We ran r2SCAN on the (112) Fe5Ni7 surface (space group P4/mmm) and found that its E_surf is 2.5 J/m².

We ran r2SCAN on BaW2O6 (space group C2/m) and found that its hole polaron level above the VBM is 1.51 eV and its self-trapped hole (STH) binding energy is 0.70 eV.

We ran r2SCAN on the (110) B2 ScCu surface (space group Pm-3m) (remark: on (110), with the saddle 0.34 eV below the gas) and found that its NH3 dissociation barrier starting from the gas-phase molecule at the r2SCAN level is 0.00 eV.

When the (001) NaAcS2 surface (space group I41/amd) is calculated with the study of adsorption in HSE06 (starting from r2SCAN+rVV10's structures), the ΔE_ads(CO) at the HSE06 level is -0.23 eV.

We ran r2SCAN on Fe3Co2 (space group I4/mmm) and found that its ΔHf is -0.2 eV atom⁻¹.

We ran r2SCAN+rVV10 on Ca2PdZn2 (space group Immm) and found that its V/N is 21 Å3/atom.

When Sc2InHf2N3 (space group P63/mmc) is calculated with r2SCAN, the magnetic moment per atom is 0.0 μ_B/atom.

When smithite (AgAsS2) is calculated with r2SCAN+rVV10, the B0 is 39 GPa.

When the (11-1) pyroxene CaNiGe2O6 surface is calculated with r2SCAN+U, the E_surf is 1.1 J/m².

When Sr11ZnV24O72 (space group Pm) is calculated with HSE06, the calculated band gap with SOC is 4.18 eV.

When Hf2VFeAl2 (space group Amm2) is calculated with r2SCAN, the V/N is 16 Å3/atom.

When sodium hexahydroxostannate (space group R-3) (scheme: MBD-FI, parts: layers) is calculated with HSE06 without dispersion (on r2SCAN+rVV10's structures), the exfoliation energy (HSE06, no vdW correction) is 9.6 meV/Å^2.